crystal & space group & method & result \\
\hline
monoclinic Ti$_3$MoGa & C2/m, no. 12 & r²SCAN & electrons per atom (filled shells, Ga 4p) 2.6; band centre from the Fermi level (filled shells, Ga 4p) -2.59 eV \\
monoclinic MnAl$_2$I$_2$Cl$_6$ & C2/m, no. 12 & r²SCAN+U+rVV10 & electrons per atom (filled shells, Mn 3d) 5.2; band centre from the valence band top (filled shells, Mn 3d) -3.25 eV; electrons per atom (filled shells, Al 3p) 1.5; electrons per atom (filled shells, I 5p) 5.3; band centre from the valence band top (filled shells, I 5p) -1.13 eV; electrons per atom (filled shells, Cl 3p) 5.5 \\
MnIrPtGa & I-4m2 & r²SCAN & electrons per atom (filled shells, Mn 3d) 5.5; band centre from the Fermi level (filled shells, Mn 3d) -3.28 eV; electrons per atom (filled shells, Ir 5d) 8.2; band centre from the Fermi level (filled shells, Ir 5d) -3.02 eV; electrons per atom (filled shells, Pt 5d) 9.0; band centre from the Fermi level (filled shells, Pt 5d) -4.09 eV \\
orthorhombic SnS$_2$ & Ibam, no. 72 & r²SCAN+rVV10 & electrons per atom (filled shells, Sn 5s) 1.2; band centre from the valence band top (filled shells, Sn 5s) -7.74 eV; electrons per atom (filled shells, Sn 5p) 1.9; electrons per atom (filled shells, S 3p) 4.6; band centre from the valence band top (filled shells, S 3p) -1.80 eV \\